formation of cyclo[CCHCHCHCH]* and H* from a chemisorbed Cp ligand on Rh(100)
functional: harmonic transition-state theory on RPBE//rev-vdW-DF2
log₁₀ of the forward rate constant kf (s⁻¹) at 200 °C: -0.4
log₁₀ of the forward rate constant kf (s⁻¹) at 300 °C: 1.9
log₁₀ of the forward rate constant kf (s⁻¹) at 400 °C: 3.6
base-10 logarithm of the per-site reverse rate constant in s⁻¹ at 300 °C and unit coverages: 8.2

N-precovered Ir(111) (5.8 × 10¹⁴ N cm⁻²): H₂* → 2 H*, 1.03 nm² surface supercell
functional: harmonic transition-state theory on RPBE//rev-vdW-DF2
remark: a stray imaginary mode, so a lower structure may lie near; the saddle is mainly another motion than the bond's breaking
log₁₀ of the forward rate constant kf (s⁻¹) at 200 °C: 10.3
log₁₀ of the forward rate constant kf (s⁻¹) at 300 °C: 10.5
log₁₀ of the forward rate constant kf (s⁻¹) at 400 °C: 10.6

the reaction CH3CH2I* → C2H5* + I* on Ru(0001) precovered with 1.3 cod per nm², 1.59 nm² cell, cod: 1,5-cyclooctadiene
functional: harmonic transition-state theory on optB88-vdW//rev-vdW-DF2
remark: the same calculation in rev-vdW-DF2 missed its lab check on clean surfaces' barriers; further bonds break past the saddle
log₁₀ of the forward rate constant kf (s⁻¹) at 200 °C: 11.9
log₁₀ of the forward rate constant kf (s⁻¹) at 300 °C: 12.0
log₁₀ of the forward rate constant kf (s⁻¹) at 400 °C: 12.1
base-10 logarithm of the per-site reverse rate constant in s⁻¹ at 300 °C and unit coverages: -1.0

AlH(CH₃)* → Al(CH₃)* + H* over the clean Al-terminated D023-ZrAl₃(110) surface
functional: harmonic transition-state theory on rev-vdW-DF2
remark: this method missed its lab check on barriers
log₁₀ of the forward rate constant kf (s⁻¹) at 200 °C: 11.4
log₁₀ of the forward rate constant kf (s⁻¹) at 300 °C: 11.8
log₁₀ of the forward rate constant kf (s⁻¹) at 400 °C: 12.1
base-10 logarithm of the per-site reverse rate constant in s⁻¹ at 300 °C and unit coverages: 11.9

reaction Al(dmap)I* → AlI* + dmap* on Al-terminated NiAl(100), dmap: 1-dimethylamino-2-propoxide
functional: harmonic transition-state theory on rev-vdW-DF2
remark: this method missed its lab check on barriers; the barrier may be far too high, as the path may not begin at the reactant's lowest pose; DFT didn't follow the whole path
log₁₀ of the forward rate constant kf (s⁻¹) at 200 °C: 5.0
log₁₀ of the forward rate constant kf (s⁻¹) at 300 °C: 6.3
log₁₀ of the forward rate constant kf (s⁻¹) at 400 °C: 7.3
base-10 logarithm of the per-site reverse rate constant in s⁻¹ at 300 °C and unit coverages: 4.8

MoI₄* + Si* → MoI₃* + SiI* on tetragonal MoSi₂(110) with mixed Mo/Si termination
functional: harmonic transition-state theory on rev-vdW-DF2
remark: this method missed its lab check on barriers
common logarithm of the rate constant of the forward reaction in s⁻¹ per site, at 200 °C and unit coverages: -0.1
common logarithm of the rate constant of the forward reaction in s⁻¹ per site, at 300 °C and unit coverages: 2.2
common logarithm of the rate constant of the forward reaction in s⁻¹ per site, at 400 °C and unit coverages: 3.8
base-10 logarithm of the per-site reverse rate constant in s⁻¹ at 300 °C and unit coverages: 7.6

reaction Mo(CH2CHCH2)Cp(CO)2* → Mo(cyclo[CCHCHCHCH])(CH2CHCH2)(CO)2* + H* on Mo(321) precovered with 1.8 CH2CHCH2 per nm², 1.67 nm² surface supercell
functional: harmonic transition-state theory on RPBE//rev-vdW-DF2
remark: the layer rearranges into a higher form than its reference, and a lower one may exist; an adsorbate's ring lies on the surface, and has nearly left its metal; the search may have missed a lower arrangement of the layer; may be too fast, as any rise to the separated fragments isn't counted
log₁₀ of the forward rate constant kf (s⁻¹) at 200 °C: 3.7
log₁₀ of the forward rate constant kf (s⁻¹) at 300 °C: 5.3
log₁₀ of the forward rate constant kf (s⁻¹) at 400 °C: 6.5

the reaction COOH* → CO2* + H* on Al/Ru-terminated RuAl(110)
functional: harmonic transition-state theory on RPBE//rev-vdW-DF2
log₁₀ of the forward rate constant kf (s⁻¹) at 200 °C: 4.7
log₁₀ of the forward rate constant kf (s⁻¹) at 300 °C: 6.2
log₁₀ of the forward rate constant kf (s⁻¹) at 400 °C: 7.3
base-10 logarithm of the per-site reverse rate constant in s⁻¹ at 300 °C and unit coverages: 3.4

*Pt(CH₂CHCH) → *Pt + *CH₂CHCH on Pt(111)
functional: harmonic transition-state theory on rev-vdW-DF2
remark: this method missed its lab check on barriers
log₁₀ of the forward rate constant kf (s⁻¹) at 200 °C: 5.9
log₁₀ of the forward rate constant kf (s⁻¹) at 300 °C: 7.1
log₁₀ of the forward rate constant kf (s⁻¹) at 400 °C: 7.9
base-10 logarithm of the per-site reverse rate constant in s⁻¹ at 300 °C and unit coverages: 9.2

reaction of adsorbed 1-dimethylamino-2-propoxide with CH₃CH₂OH* to form adsorbed 1-dimethylamino-2-propanol and CH₃CH₂O* on Ni(111), Hdmap: 1-dimethylamino-2-propanol, dmap: 1-dimethylamino-2-propoxide
functional: harmonic transition-state theory on r²SCAN+rVV10//rev-vdW-DF2
remark: the same calculation in rev-vdW-DF2 missed its lab check on barriers; the saddle has no imaginary mode on a rigid slab
common logarithm of the rate constant of the forward reaction in s⁻¹ per site, at 200 °C and unit coverages: 7.7
common logarithm of the rate constant of the forward reaction in s⁻¹ per site, at 300 °C and unit coverages: 8.4
common logarithm of the rate constant of the forward reaction in s⁻¹ per site, at 400 °C and unit coverages: 8.9
base-10 logarithm of the per-site reverse rate constant in s⁻¹ at 300 °C and unit coverages: 11.2

surface dissociation step CHCHCHCHCH* + * → CHCHCCHCH* + H* on Co/Si-terminated CoSi₂(110)
functional: harmonic transition-state theory on RPBE//rev-vdW-DF2
log₁₀ of the forward rate constant kf (s⁻¹) at 200 °C: 7.8
log₁₀ of the forward rate constant kf (s⁻¹) at 300 °C: 8.7
log₁₀ of the forward rate constant kf (s⁻¹) at 400 °C: 9.4
base-10 logarithm of the per-site reverse rate constant in s⁻¹ at 300 °C and unit coverages: 3.6

reaction Cu(P(CH3)3)(acac)* → Cu(CH3C(O)CHC(CH2)O)(P(CH3)3)* + H* on Al-terminated θ-CuAl2(001) precovered with 2.7 CH3CH(CH2)CH3 per nm², 1.83 nm² cell, acac: acetylacetonate
functional: harmonic transition-state theory on optB88-vdW//rev-vdW-DF2
remark: the same calculation in rev-vdW-DF2 missed its lab check on clean surfaces' barriers; the surface itself rearranges; a bond is so stretched that an adsorbate may be little more than its pieces; the layer rearranges into a higher form than its reference, and a lower one may exist; an adsorbed state may be short-lived; it may split as it lands; the search may have missed a lower arrangement of the layer; may be too fast, as any rise to the separated fragments isn't counted
log₁₀ of the forward rate constant kf (s⁻¹) at 200 °C: -4.4
log₁₀ of the forward rate constant kf (s⁻¹) at 300 °C: -1.3
log₁₀ of the forward rate constant kf (s⁻¹) at 400 °C: 0.8

reaction Al(N(CH3)2)2(dmap)* → Al(N(CH3)2)2* + dmap* on Al-terminated Ni2Al3(10-11), dmap: 1-dimethylamino-2-propoxide
functional: harmonic transition-state theory on RPBE//rev-vdW-DF2
remark: the barrier may be too low, as DFT didn't follow the whole path
log₁₀ of the forward rate constant kf (s⁻¹) at 200 °C: 8.7
log₁₀ of the forward rate constant kf (s⁻¹) at 300 °C: 9.5
log₁₀ of the forward rate constant kf (s⁻¹) at 400 °C: 10.1
base-10 logarithm of the per-site reverse rate constant in s⁻¹ at 300 °C and unit coverages: 8.0
log10 of the reactive sticking probability at 300 °C: -2.2

surface reaction SiI₂N(CH₃)₂_ads → N(CH₃)₂_ads + SiI₂_ads at the Si/Ti-terminated (0001) surface of Ti₅Si₃
functional: harmonic transition-state theory on rev-vdW-DF2
remark: this method missed its lab check on barriers; the program warned about an electronic state
log₁₀ of the forward rate constant kf (s⁻¹) at 200 °C: 1.0
log₁₀ of the forward rate constant kf (s⁻¹) at 300 °C: 3.2
log₁₀ of the forward rate constant kf (s⁻¹) at 400 °C: 4.8
base-10 logarithm of the per-site reverse rate constant in s⁻¹ at 300 °C and unit coverages: 0.5